Computed values

We ran r²SCAN+rVV10 on Na2PdSn3 (P4/mmm) and found that its width of the hyperbolic energy window is 0.31 eV, its C* (CIE L*C*h) is 1, its L* value is 81, its a* value is 1, its b* is -1 and its smallest principal plasma frequency ħω_p is 2.43 eV.

We ran DFT-r2SCAN on YTe2 (P4/nmm) and found that its width of the hyperbolic energy window is 1.21 eV, its C* (CIE L*C*h) is 14, its L* value is 59, its a* value is 7, its b* is -12 and its smallest principal plasma frequency ħω_p is 0.25 eV.